Calculated properties

When Na2TiWN4 (I-4) is calculated with MS-PBEl, the calculated Eg^dir is 2.693 eV.

We ran DFT-PBEsol on PbHgSe2 (I-42d) (on the lattice of CdHgSe2) and found that its calculated Eg^dir is 1.065 eV.

When HfZrSi4C6 (Cm) is calculated with WC, the calculated Eg^dir is 0.382 eV.

We ran HISS on a sheet of YI3 and found that its calculated Eg^dir is 3.268 eV.

When ZnHgSSe (P3m1) is calculated with GW (G0W0 from HSE06), the calculated Eg^dir is 1.502 eV.

We ran DFT-r2SCAN on Ca2LaYCu2Se6 (Pm) and found that its calculated Eg^dir is 0.788 eV.

We ran DFT-r2SCAN on MgCu2GeSe4 (I-4) and found that its calculated Eg^dir is 0.521 eV.

When Mg6Te5Se (C2/m) (+3.6% shear strain between [001] and [010]) is calculated with DFT-HSE06, the calculated Eg^dir is 1.185 eV, the harmonic average of the effective mass of holes over crystal directions is 0.321 m0, the strain energy Es is 3.541 meV/atom and the shear stress component is 1.255 GPa.

We ran DD-RSH-CAM on HfSiO4 (F-43m) and found that its calculated Eg^dir is 9.513 eV.

When Ge3Bi2Te6 (R-3m) (+1.8% shear deformation between [1-100] and [0001]) is calculated with DFT-HSE06, the calculated Eg^dir is 1.008 eV. Experiment gives unstrained Ge3Bi2Te6 (R-3m) a band gap of 0.24 eV (0 K).

When Ga4AlAs3Sb2 (Imm2) (at 1 GPa) is calculated with DFT-HSE06, the calculated Eg^dir is 1.054 eV.

We ran DFT-PBEsol on Cs2Hg2S3 (C2/m) and found that its calculated Eg^dir is 0.596 eV.